Within DFT-r2SCAN, an In atom (bonded to 6 O; 3.75 Å from the defect) at an O vacancy (charge +2; the missing O was bonded to 2 In and 1 Ga; nearest metals Ga at 2.2 Å, In at 2.5 Å, Ga at 2.5 Å, In at 2.9 Å and In at 3.5 Å) in amorphous In-Ga oxide (In:Ga = 1:2) (remark: not checked against measurements; a learned potential made the glass; without the cell's charged background, about 0.2 eV higher per unit of positive charge; with the core hole its sign may differ) is found to have an initial-state indium 1s core-electron binding energy minus its mean value in the film without defects of 0.05 eV and an In 1s binding energy shift in the initial-state approximation, relative to the same atom without the defect of 0.05 eV.

the reaction TiF4* → TiF3* + F* on Al-terminated γ-TiAl(110) precovered with 8.8 CH3 per nm² (surface cell area 1.37 nm²) was studied in optB88-vdW//rev-vdW-DF2 (remark: the same calculation in rev-vdW-DF2 missed its lab check on clean surfaces' barriers; the surface itself rearranges; the layer rearranges into a higher form than its reference, and a lower one may exist; the layer has a lower arrangement that the search missed; the barrier may be too high, as the path starts above the reactants' lowest state; the search may have missed a lower arrangement of the layer; may include a further rebuilding of the surface; the layer is metastable), where its activation barrier relative to the adsorbed reactant equals 1.51 eV.

Within PW6B95-D3(BJ)//ωB97X-D3(BJ), the gas-phase ligand exchange MoO2(acac)2 + SiH3N(CH3)2 → MoO2(N(CH3)2)(acac) + SiH3OC(CH3)(CHC(CH3)(O)) (acac: acetylacetonate) (remark: not checked against measurements) is found to have a relative enthalpy ΔH of the singlet TS in step 1 of 2 at 298 K (separated reactants as zero) of 67.8 kJ/mol.

An In atom (neighbours O at 2.04, 2.11, 2.16 and 2.51 Å; nearest metal Zn at 3.05 Å; 1.94 Å from the defect) with the most spin in its sphere at an O vacancy with one H 4.1 Å away (charge 0; as H on metal; the missing O was bonded to 2 In and 1 Zn; the metals nearest to the vacant site are In at 1.8 Å, In at 1.9 Å, Zn at 2.2 Å, Zn at 2.5 Å and In at 3.5 Å) in amorphous InGaZnO₄ with a low mass density of 5.24 g cm⁻³ was studied in DFT-r2SCAN (remark: a learned potential made the glass; this form is never the stable one in HSE06), where its s contribution to the local spin moment in the PAW sphere equals 0.086 electrons, its p-orbital spin population in the atom's PAW sphere equals 0.063 electrons and its d spin density integrated over the atom's PAW sphere equals 0.010 electrons.

Within RPBE on rescaled rev-vdW-DF2 geometries, subsurface interstitial B under the stepped Ir(211) surface (1.4 B atoms/nm², most stable site 2.15 to 4.3 Å deep) (remark: the same calculation in rev-vdW-DF2 missed its lab check on pure metals) is found to have a B absorption energy E_abs referenced to gas-phase BH₃ − 3/2 H₂ (negative values are exothermic) of -0.14 eV and a relative energy (on-surface boron taken as zero) of 1.74 eV.

The band of the wag of CH2 bonded to two C (one mode per cell) at the reacting site after the step O-H* + Si(nPr)Cl3 → O-Si(nPr)Cl2* + HCl on SiO₂(101) (α-cristobalite, 4.9 single silanols/nm²) (cell area 1.6 nm²) was studied in rev-vdW-DF2 (remark: not checked against measurements; the product may have lower forms), where its IR intensity per cell from the dynamic dipole normal to the surface equals 0.1 km/mol.

Bi at the Σ19 (331)[1-10] symmetric tilt grain boundary in fcc Cu (one solute atom per 1.11 nm²) was studied in RPBE (remark: only its sign in r2SCAN was checked against measurements), where its ΔW_sep per solute atom (Rice-Wang), solute at the most stable site of either fracture surface, negative for embrittlement equals -1.76 eV.

the aqueous cleavage of the Hf-O bond of Hf(OH)3-OY(OH)2(H2O) (a cluster model of doped or mixed HfO2) by OH⁻ (3 further explicit waters, etchant at 1 mol/L, hydrolysis) was studied in r²SCAN-D4/SMD//B3LYP-D4 (remark: this method missed its lab check; includes the metal's uptake of water; the metal may hold too few waters; forms with a further bridge, which can be much lower, were left out), where its ΔG‡ (Hf–O cleavage, 25 °C, vs. separated reactants) equals -68.5 kJ/mol and its ΔG(separated reactants → product complex) at 25 °C equals -91.7 kJ/mol.